DFT results

With GGA-PBE, we obtain for a neutral nitrogen vacancy (VN) (site 4 of 8) in Ge1 Hf5 N8 (Pm, No. 6) (28-atom cell, from the pure elements) (remark: doubtful: it includes the strain energy of another functional's geometry) a ΔEf of 0.79 eV.
With r²SCAN, we obtain for a neutral nitrogen interstitial defect (N_i) in hcp Pd (P6_3/mmc, No. 194) (36-atom cell, from the pure elements) (remark: doubtful: it includes the strain energy of another functional's geometry) a ΔEf of 1.16 eV.
Calculations on a neutral Ge vacancy (next to 3 Si and 1 Sn) in Sn4Ge3Si5 (Cm) (36-atom cell, from the pure elements) with GGA-PBEsol yield a ΔEf of 1.54 eV.
Calculations on a neutral C vacancy in Ti2CN (R-3m) (28-atom cell, from the pure elements) with r²SCAN yield a ΔEf of 1.21 eV.
Calculations on a neutral beryllium vacancy (VBe) in Be1 Cd1 P4 Si2 (I-4, No. 82) (32-atom cell, from the pure elements) with WC (remark: doubtful: it includes the strain energy of another functional's geometry) yield a ΔEf of 3.06 eV.
Calculations on a neutral nitrogen self-interstitial (N_i) in Ge3 N4 (P31c, No. 159) (28-atom cell, N-rich) with PBE+D3(BJ) (remark: doubtful: it includes the strain energy of another functional's geometry) yield a ΔEf of 4.08 eV.
With LDA, we obtain for a neutral aluminum-on-titanium antisite (AlTi) (next to 2 Al, 3 As, 6 Pt and 4 Ti) in Al1 As1 Pt2 Ti2 (Pmn2_1, No. 31) (24-atom cell, from the pure elements) (remark: doubtful: it includes the strain energy of another functional's geometry) a ΔEf of 1.90 eV.
With PET-OMAD-S (machine-learned potential), we obtain for a neutral silver self-interstitial (Ag_i) in Ag3 As1 (P6_3/mmc, No. 194) (24-atom cell, Ag-rich) a ΔEf of 1.46 eV.